Zr6C2N(0 0 1) (space group No. 136), slab thickness = 10.0 Å by HISS => calculated band gap 0.00 eV
TaCo3 (space group No. 194) by HSE06 hybrid DFT => calculated band gap 0.00 eV
ZrTiCoPd(1 1 0) (space group No. 99), slab thickness = 6.3 Å by HISS => calculated band gap 0.00 eV
Au4Cu2Li3 (space group No. 12) by vdW-DF3-opt1 => calculated band gap 0.00 eV
MnPd8 (space group No. 139) by WC => calculated band gap 0.00 eV
Ag3GaAl2(0 1 0) (space group No. 59), slab thickness = 17.5 Å by r2SCAN meta-GGA => calculated band gap 0.00 eV
TiPt, (110)-oriented film, approximately 8 Å thick, with Au on the outermost Pt sites by GGA-PBEsol => calculated band gap 0.00 eV
Ge4Se5O3 (space group No. 1) by GGA-PBEsol => calculated band gap 1.34 eV
ZrCo2Al (space group Fm-3m), (110) surface, 10.6 Å film by HSE12s => calculated band gap 0.00 eV
TiS2I2 (space group No. 2), two-dimensional crystal, 2L by HISS => calculated band gap 2.12 eV
Co2Pd3Ni4 (space group No. 12) by HSE06 hybrid DFT => calculated band gap 0.00 eV
YAu4(1 1 0) (space group No. 12), slab thickness = 10.6 Å by HISS => calculated band gap 0.00 eV